Calculated properties

LAK on r²SCAN geometries run on amorphous ternary oxide containing gallium and zinc in a mole ratio of 2 to 1, O atom (bonded to 3 Ga at 1.82 to 1.99 Å), defect-free, quenched sample 3 (remark: such values missed their lab check; a learned potential made the glass) finished: quadrupole coupling C_Q of ¹⁷O = 5.07 MHz
r²SCAN run on alpha-gallium(III) oxide in R-3c, substitutional selenium on the oxygen site finished: distance from the Se atom to its nearest neighbour, Ga (charge 0) = 2.22 Å, displacement of the Se atom from the lattice site (charge 0) = 0.14 Å
harmonic transition-state theory on RPBE//rev-vdW-DF2 run on reaction Rh(EtCp)(cod)* → Rh(EtCp)* + cod* on Rh(111) precovered with 1.3 (EtCp) per nm², 1.57 nm² cell, cod: 1,5-cyclooctadiene (remark: DFT didn't follow the whole path; may be too fast, as any rise to the separated fragments isn't counted; the reactant is unbound in this method, so this means little) finished: log10 of the forward rate constant in s⁻¹ (200 °C) = -7.3, log10 of the forward rate constant in s⁻¹ (300 °C) = -3.6, log10 of the forward rate constant in s⁻¹ (400 °C) = -1.1
transition-state theory on r²SCAN+rVV10 run on single W adatom on Cu(111) with Au in a quarter of its top layer (remark: not checked against measurements; the added element's arrangement is assumed; the prefactor is assumed, and may be tenfold off) finished: rate per path of exchange with a surface atom (25 °C) = 0.29 s⁻¹, rate per path of exchange with a surface atom (100 °C) = 110 s⁻¹, rate per path of exchange with a surface atom (250 °C) = 86000 s⁻¹, rate per path of exchange with a surface atom (400 °C) = 3.6e+06 s⁻¹
ωB97M-V//ωB97X-D3(BJ) run on gas-phase reaction MoH2Cp2 + Si(OCH3)(OSiH3)3 → MoH2(CH3O)Cp + Si(OSiH3)3(cyclo[CHCHCHCHCH]), second reactant: a molecular model of a methoxy group; surface modeled: silica finished: Eckart tunneling factor at the highest transition state (100 °C) = 1, Eckart tunneling factor at the highest transition state (200 °C) = 1, Eckart tunneling factor at the highest transition state (300 °C) = 1, Eckart tunneling factor at the highest transition state (400 °C) = 1
r²SCAN-D4/SMD//B3LYP-D4 run on aqueous cleavage of the Si-O bond of Si(OH)2-O in the ring Si(OH)2O(SiH2O)2 (a cluster model of strained SiO2) by HO2⁻ (keeping its O-O bond), 3 further explicit waters, etchant at 1 mol/L, associative path (remark: this method missed its lab check; the change with temperature is unreliable) finished: log10 of the Eyring rate per bond in s⁻¹ (80 °C, 1 mol/L of etchant) = 4.8
HSE run on SiO2 on 4H-SiC(11-20), O atom (bonded to 3 Si at 1.71 to 1.90 Å; 2.3 Å from the defect's centre; 0.5 Å into the 4H-SiC from the interface) at a Si vacancy (charge +2; 2.2 Å into the 4H-SiC from the interface) in a stack (remark: one small model of the interface; includes a wider rearrangement of the stack; atoms move off their sites) finished: intrinsic-atomic-orbital (IAO) charge of O (ground state) = -0.82 e
r²SCAN run on zincblende cadmium telluride in F-43m, substitutional tin on the cadmium site, charge +2 finished: Bader charge of Te (mean over 4 atoms 2.8 Å from the defect's centre) = -0.52 e, Bader charge of Cd (mean over 11 atoms 4.7 Å from the defect's centre) = 0.59 e
unimolecular rate theory on PBE0-D3(BJ) run on gaseous Ru(PF3)5, 10 Pa in 100 Pa of N2 (remark: the same calculation in ωB97M-V missed its lab check on main-group rates) finished: log10 of an upper bound on the total one-step unimolecular decomposition rate in s⁻¹ (200 °C) = -0.6
r²SCAN-D4/SMD//B3LYP-D4 run on aqueous cleavage of the Si-Br bond of Si(SiH3)3-Br (a cluster model of silicon after a halogen's etch) by water (helped by F⁻), 3 further explicit waters, etchant at 1 mol/L, associative path (remark: this method missed its lab check; rough, as its top isn't a saddle) finished: Gibbs energy barrier at 25 °C (largest rise from the reactants or any minimum reached first) = 26.4 kJ/mol, log10 of the Eyring rate per bond in s⁻¹ (25 °C, 1 mol/L of etchant) = 8.2
HSE06 on r²SCAN geometries run on amorphous ternary oxide containing indium and gallium in a mole ratio of 1 to 5, Ga atom (bonded to 5 O; 3.67 Å from the defect) at an O vacancy (charge 0; the missing O was bonded to 3 Ga; nearest metals Ga at 1.5 Å, Ga at 2.0 Å, Ga at 2.1 Å, In at 3.5 Å and Ga at 3.7 Å) (remark: such values missed their lab check; a learned potential made the glass) finished: quadrupole coupling C_Q of ⁷¹Ga = 16.1 MHz
r²SCAN run on gold in Fm-3m, fluorine interstitial, most stable site, F next to 4 Au finished: Bader charge of F = -0.68 e, Bader volume of F = 9.4 Å³